We ran BEEF-vdW on 4Ha-NbSe2 and found that its DOS near E_F (about ±0.4 eV) is 0.753 states/eV per atom.
We ran PBEsol+DMFT on MnNSiY in P4/nmm and found that its maximum long-time d-shell magnetic moment in the paramagnetic phase is 1.408 μB, its instantaneous d-shell moment (maximum over sites) is 2.285 μB and its mass enhancement factor is 3.747.
When KNaOsCl6 in P312 is calculated with hybrid DFT (HSE06) (remark: doubtful: the cells may differ in a second way, such as a distortion that only some of them made, so their differences needn't come from the stated change), the calculated largest energy gap near the Fermi level is 1.280 eV.
When a Zn dopant on an Al site (site 1 of 2) in AlAs4In3 in Pm (on 1 of 4 sublattice sites) is calculated with hybrid DFT (HSE06), the calculated largest energy gap near the Fermi level is 0.797 eV and the calculated energy gap between occupied and unoccupied states is 0.000 eV.
We ran DFT (LDA) on the (101) Ba5GaMg4 surface in P4/mmm (8.1 Å slab) and found that its workfunction is 2.83 eV.
When a neutral H interstitial defect in C2Ga2MnV3 in P3m1 (32 atoms per supercell, pure elements as reference) is calculated with DFT (PBEsol), the E_f is 0.30 eV.
When the (11-20) AgCl surface in R3m (10.4 Å slab) is calculated with HSE12 (remark: doubtful: it includes the strain energy of another functional's geometry), the surface energy γ is 0.22 J/m2.
We ran r2SCAN+D3(BJ) on HI2Sc in R3m and found that its length of lattice vector a is 3.800 angstrom, its c-axis length is 22.75 angstrom, its crystal density is 5.251 g cm⁻³, its mean nearest-neighbor separation is 2.584 angstrom and its average distance between Sc and its 3 nearest neighbours is 2.194 angstrom.